Calculations on gas-phase Al(N(CH3)2)3 + HBr → Al(N(CH3)2)2Br + HN(CH3)2 with ωB97X-D3(BJ) yield a reaction entropy at 298 K and 1 bar of 38.3 J/(mol K) and a zero-point contribution to the reaction enthalpy of 14.5 kJ/mol.
Calculations on the reaction O-H* + Si2Cl6 → O-Si(SiCl3)Cl2* + HCl (first ligand exchange; SiCl3 = trichlorosilyl) on Si(100)-(2×1):OH,H (1 OH + 1 H per dimer, all OH on one side of the row) (1.18 nm² cell) with RPBE//r2SCAN+rVV10 (remark: not checked against measurements) yield an adsorption energy before reaction (negative if bound) of 0.64 eV, a reaction energy (from the separated reactants to the separated products) of 0.06 eV, a reaction energy (from the separated reactants to the adsorbed products, before desorption) of 0.64 eV and a desorption energy of the gaseous product of -0.58 eV.
Calculations on a hafnium–vacancy defect pair (Hf_La–v_La) in hexagonal La2O3 (charge -3, spin 1/2, about C1 symmetry, nucleus: La with 7 O at 2.32 to 2.76 Å, 6.77 Å from the atom with the most spin) with DD-PBE0 on HSE06 geometries (remark: not fully relaxed; probably depends on the cell's size; the isotropic part lacks core polarization) yield an isotropic ¹³⁹La hyperfine coupling a of 22.0 MHz and an axial ¹³⁹La hyperfine coupling b (A∥ = a + 2b) of -0.38 MHz.
With DFT (r2SCAN), we obtain for a carbon–vacancy defect pair (C_O–v_O) in beta-Ga2O3 (on the O site with 3 Ga neighbours at a mean 1.91 Å and the O site with 4 Ga neighbours at a mean 2.01 Å, net spin 0 μB at charge +2 and 1 μB at charge +1, in a metastable form at charge +2) (remark: one charge is never the lowest (negative U); the host also self-traps holes; such energies were too low in their lab check) a vertical emission energy if radiative (hole capture at charge +1) of 0.08 eV and a vertical photoionization energy (hole release from charge +2) of 1.76 eV.